Simulation summary

Calculations on the Hg2CdZnS4(102) surface (space group I-42m, tetragonal) with r2SCAN meta-GGA yield a surface energy of 0.36 J/m2.

With r2SCAN+rVV10, we obtain for PtZnGe (space group F-43m) a formation energy of -0.38 eV/atom.